Calculated properties

Calculations on a free-standing 2D crystal of InSe (untwisted bilayer, Se facing a hollow of the other layer) with PBE+D3(BJ) yield an adhesion energy between the two layers of 0.295 J/m^2.
With PBEsol, we obtain for NbPbSi2C2Sn2 [Pm] (2 + 2 superlattice) a DOS near EF (about ±0.4 eV) of 0.340 states/eV per atom.
With PBE+D3(BJ), we obtain for Al2AsPS4Se4 [P2] (1/1 superlattice) a mass density of 3.302 g/cm^3, a mean distance to the closest neighbouring atom of 2.227 angstrom, an a-axis lattice constant of 5.922 angstrom, a b lattice parameter of 8.490 angstrom, a unit-cell edge length c of 6.041 angstrom and a conventional unit-cell parameter β of 90.16 degrees.
With LDA, we obtain for HfTiN2 [C2/m] (remark: doubtful: it includes the strain energy of another functional's geometry) a ΔHf of -2.1 eV atom⁻¹.
Calculations on Sn2Cd2SSe2Te [Pmm2] (2/2 superlattice) with r2SCAN yield a mass density of 6.267 g/cm^3, a mean distance to the closest neighbouring atom of 2.873 angstrom, an a-axis lattice constant of 4.185 angstrom, a b lattice parameter of 5.947 angstrom and a unit-cell edge length c of 8.303 angstrom.
With LDA, we obtain for a free-standing 2D crystal of WTe2 (bilayer, 180° twist, Te above a hollow site) an ionisation energy of 4.2 eV.
Calculations on PdPt3Si2Ge2 [P1] (2/2 superlattice) with PBE (remark: doubtful: it includes the strain energy of another functional's geometry) yield a ΔHf of -0.5 eV atom⁻¹.
Calculations on IrNiPtCu3 [P3m1] (2 + 2 superlattice) with r2SCAN (remark: doubtful: it includes the strain energy of another functional's geometry) yield a ΔHf of 0.1 eV atom⁻¹.